Computed values

Crystal; Functional; Remark; Minimum thermal conductivity at 300 K (Cahill-Pohl model) [W m⁻¹ K⁻¹]; Cahill–Pohl κ_min(T → ∞) [W m⁻¹ K⁻¹]; Longitudinal sound velocity [km/s]; Shear sound velocity [km/s]
melt-quenched amorphous Si0.87Al0.13O0.175N1.173; r2SCAN+rVV10; a learned potential made the glass; 1.6; 2.4; 9.74; 5.61
melt-quenched amorphous Sb39As22Te39; r2SCAN+rVV10; "a learned potential made the glass; its conductivities tend to be high"; 0.26; 0.27; 2.35; 1.26
amorphous Zr36Al26Nb23Y15 oxide; r2SCAN+rVV10; a learned potential made the glass; 1.1; 1.3; 6.02; 3.08
melt-quenched amorphous Sb15Ge9Te56S20; r2SCAN+rVV10; "a learned potential made the glass; its conductivities tend to be high"; 0.25; 0.25; 2.25; 1.22
melt-quenched amorphous As15Se85; r2SCAN+rVV10; "a learned potential made the glass; its conductivities tend to be high"; 0.23; 0.23; 1.98; 1.04
amorphous As32Te42Se26; r2SCAN+rVV10; "a learned potential made the glass; its conductivities tend to be high"; 0.24; 0.24; 2.13; 1.12
amorphous Al66Si34 oxide; r2SCAN+rVV10; a learned potential made the glass; 1.3; 1.7; 7.38; 4.14
melt-quenched amorphous As39Te61; r2SCAN+rVV10; "a learned potential made the glass; its conductivities tend to be high"; 0.25; 0.25; 2.23; 1.21
amorphous Hf40Si37Al23 oxide; r2SCAN+rVV10; a learned potential made the glass; 1.0; 1.2; 5.31; 2.93
melt-quenched amorphous Sb46S54; r2SCAN+rVV10; "a learned potential made the glass; its conductivities tend to be high"; 0.31; 0.31; 2.50; 1.35
melt-quenched amorphous Ge21As20S59; r2SCAN+rVV10; "a learned potential made the glass; its conductivities tend to be high"; 0.33; 0.34; 2.61; 1.42
melt-quenched amorphous 80.7HfO2–9.1Al2O3–4.5Ta2O5–5.7ZrO2 (mol%); r2SCAN+rVV10; a learned potential made the glass; 0.95; 1.1; 4.84; 2.59
amorphous Hf74Si19Al7 oxynitride with 48% N; r2SCAN+rVV10; a learned potential made the glass; 0.98; 1.1; 5.19; 2.74
melt-quenched amorphous 53HfO2–28WO3–12GeO2–7TiO2 (mol%); r2SCAN+rVV10; "a learned potential made the glass; the cells have voids"; 0.73; 0.77; 3.84; 2.15
melt-quenched amorphous 67La2O3–16.5Y2O3–16.5BaO (mol%); r2SCAN+rVV10; a learned potential made the glass; 0.66; 0.70; 4.22; 2.15
amorphous B37H32N31 at 2.618 g/cm³; r2SCAN+rVV10; "a learned potential made the glass; the glass is under strong stress"; 2.0; 5.0; 13.0; 7.56